DFT results

[r2SCAN] CuInSn (space group P4/nmm, tetragonal): c-axis resistivity scaling figure of merit (ρ_0λ) = 11.43 10⁻¹⁶ Ω m²
[r2SCAN] BaIrTe (space group P-6m2, hexagonal): c-axis resistivity scaling figure of merit (ρ_0λ) = 76.30 10⁻¹⁶ Ω m²
[r2SCAN] Ag2CaGe2 (space group I4/mmm, tetragonal): c-axis resistivity scaling figure of merit (ρ_0λ) = 11.98 10⁻¹⁶ Ω m²
[r2SCAN+rVV10] rock-salt titanium carbide, +0.75% uniaxial deformation along [001]: c-axis resistivity scaling figure of merit (ρ_0λ) = 23.22 10⁻¹⁶ Ω m², total energy per atom referenced to zero strain = 0.829 meV/atom, σ (uniaxial, tension positive) = 3.522 GPa
[r2SCAN] Ti4GaGe (space group P4/mmm): c-axis resistivity scaling figure of merit (ρ_0λ) = 49.24 10⁻¹⁶ Ω m²
[r2SCAN] MgPt2SrZn (space group I-4m2, tetragonal): c-axis resistivity scaling figure of merit (ρ_0λ) = 11.80 10⁻¹⁶ Ω m²
[PBEsol] Sc2InTe (space group R3m), on the lattice of Sc2InSe: c-axis resistivity scaling figure of merit (ρ_0λ) = 25.52 10⁻¹⁶ Ω m²
[r2SCAN] NbNi2Al (space group P4/mmm): c-axis resistivity scaling figure of merit (ρ_0λ) = 12.31 10⁻¹⁶ Ω m²
[r2SCAN] NiSbZr (space group P6_3mc, hexagonal): c-axis resistivity scaling figure of merit (ρ_0λ) = 11.21 10⁻¹⁶ Ω m²
[r2SCAN] Au2MgSr (space group P4/mmm, tetragonal): c-axis resistivity scaling figure of merit (ρ_0λ) = 11.16 10⁻¹⁶ Ω m²
[r2SCAN] Ge2LaMgPt (space group I-4m2, tetragonal): c-axis resistivity scaling figure of merit (ρ_0λ) = 23.09 10⁻¹⁶ Ω m²
[r2SCAN] Co2Zn2Ge (space group P-3m1): c-axis resistivity scaling figure of merit (ρ_0λ) = 27.62 10⁻¹⁶ Ω m²
[r2SCAN] CuGeTa (space group P6_3/mmc, hexagonal), using the ZrCuGe cell parameters: c-axis resistivity scaling figure of merit (ρ_0λ) = 17.41 10⁻¹⁶ Ω m²
[PBEsol] GaLaPtZn2 (space group I4mm, tetragonal): c-axis resistivity scaling figure of merit (ρ_0λ) = 12.45 10⁻¹⁶ Ω m²
[r2SCAN] Sc2RhZn3 (space group R-3m): c-axis resistivity scaling figure of merit (ρ_0λ) = 11.08 10⁻¹⁶ Ω m²
[r2SCAN] Pd2ZnZr3 (space group P4mm, tetragonal): c-axis resistivity scaling figure of merit (ρ_0λ) = 45.45 10⁻¹⁶ Ω m²
[r2SCAN] PPt4Si (space group R-3m, rhombohedral), using the Rh4SiP cell parameters: c-axis resistivity scaling figure of merit (ρ_0λ) = 7.900 10⁻¹⁶ Ω m²
[PBEsol] Au4Sc (space group I4/m): c-axis resistivity scaling figure of merit (ρ_0λ) = 16.24 10⁻¹⁶ Ω m²
[r2SCAN] La2Zn (space group P4/mmm, tetragonal): c-axis resistivity scaling figure of merit (ρ_0λ) = 25.54 10⁻¹⁶ Ω m²
[r2SCAN] Sc2O (space group P63mc), on the lattice of Sc2N: c-axis resistivity scaling figure of merit (ρ_0λ) = 15.83 10⁻¹⁶ Ω m²
[r2SCAN] C2Ta3 (space group R-3m, rhombohedral): c-axis resistivity scaling figure of merit (ρ_0λ) = 9.073 10⁻¹⁶ Ω m²
[r2SCAN] CuIn2SnSr (space group I4mm, tetragonal): c-axis resistivity scaling figure of merit (ρ_0λ) = 51.79 10⁻¹⁶ Ω m²
[r2SCAN] As3Hf2Si (space group P-4m2, tetragonal) (remark: doubtful): c-axis resistivity scaling figure of merit (ρ_0λ) = 72.10 10⁻¹⁶ Ω m²
[PBEsol] SiSrY (space group P4/nmm, tetragonal), using the SrYGa cell parameters: c-axis resistivity scaling figure of merit (ρ_0λ) = 24.58 10⁻¹⁶ Ω m²